DFT results

compound; symmetry; case; functional; remark; result
BaNi2Si2Y; P4mm; -; DFT-PBEsol; -; "resistivity–mean free path product in the basal plane 14.69 10⁻¹⁶ Ω m²; ρλ figure of merit for c-axis transport 101.2 10⁻¹⁶ Ω m²; Poisson's ratio ν_H in the Hill approximation 0.232; polycrystalline longitudinal sound velocity 3.934 km s⁻¹; transverse sound velocity v_t of the polycrystalline aggregate 2.325 km s⁻¹; θ_D from elastic constants 281.6 K"
ilmenite-type magnesium metagermanate; -; +0.5% uniaxial strain along [0001]; DFT-r2SCAN; -; strain averaged over the two transverse directions -0.083 %
CaCd2K2Te4; C2/m; -; DFT-PBEsol; -; "hole effective mass (harmonic mean over directions) 0.509 m0; G_H 10.67 GPa; isotropic Young's modulus in the Voigt–Reuss–Hill (VRH) scheme 27.25 GPa; Poisson's ratio ν_H in the Hill approximation 0.277; polycrystalline longitudinal sound velocity 2.717 km s⁻¹"
CdGa4P4Se; R3m; -; PET-OMAD-S (machine-learned potential); -; bulk modulus 72 GPa
AsCuPdSe; P4/nmm; -; MACE-MPA-0 (machine-learned potential); without LO-TO splitting; ω_max(Γ) 204 cm⁻¹
Al2AsGaInSb3; Pm; -; DFT-PBEsol; -; volume per atom 29 Å^3/atom
H3Nb2Se6Ta; Cm; -; r2SCAN+D3(BJ); without LO-TO splitting; ω_max(Γ) 1283 cm⁻¹
GeSe2Zn; P3m1; -; DFT (LDA); -; theoretical E_gap 0.9 eV
TiIrRhIn; I-4m2; +0.5% biaxial strain in the (001) plane; SCAN+rVV10; -; "electronic density of states near the Fermi level (within about 0.2 eV) 0.269 states/eV per atom; mean magnitude of the group velocity on the Fermi surface 6.782 10⁵ m/s; E(ε) − E(0) 0.455 meV/atom; average in-plane stress (σ_xx + σ_yy)/2 (tensile > 0) 1.508 GPa"
Al2As3In2P; P3m1; -1.2% biaxial strain in the (10-10) plane; PET-MAD-S 1.6 (machine-learned potential); without LO-TO splitting; ω_max(Γ) 435 cm⁻¹
LaLuMgO6Si; R3; -; HISS; doubtful: it includes the strain energy of another functional's geometry; ΔH_mix relative to MgLa2SiO6 (R-3) and MgLu2SiO6 (R-3) 24.42 meV/atom
Co4PdPt; P2/m; on the lattice of MnCo4Pd; DFT-r2SCAN; -; "mean nearest-neighbour (NN) spacing 2.454 Å; mean distance between the platinum site and the 12 closest atoms 2.624 Å"